DFT results

Calculations on cyclo[CH2CH2CH2CH2CH2]* -> cyclo[CH2CH2CH2CH2CH]* + H* on Si-terminated TaSi2(10-12) with optB88-vdW//rev-vdW-DF2 (remark: the same calculation in rev-vdW-DF2 missed its lab check; the barrier may be too low, as DFT didn't follow the whole path) yield an energy barrier for the surface reaction from the adsorbed initial state of 1.31 eV and a transition-state energy relative to the gas-phase reactant of 0.78 eV.
Calculations on the reaction AlH2Cl* → AlHCl* + H* on Al/Rh-terminated RhAl(110) with optB88-vdW//rev-vdW-DF2 (remark: the same calculation in rev-vdW-DF2 missed its lab check; an earlier saddle may be higher) yield an energy barrier for the surface reaction from the adsorbed initial state of 0.02 eV and a transition-state energy relative to the gas-phase reactant of -2.92 eV.
With rev-vdW-DF2, we obtain for Al(CH3CH(CH2)CH3)Cl* → AlCl* + CH3CH(CH2)CH3* on the Al-terminated RuAl(100) surface (remark: this method missed its lab check) an energy barrier for the surface reaction from the adsorbed initial state of 0.78 eV.
Calculations on the reaction CCHCHCHC* → CHCHC* + CHC* on Rh(211) with RPBE//rev-vdW-DF2 yield an energy barrier for the surface reaction from the adsorbed initial state of 1.22 eV.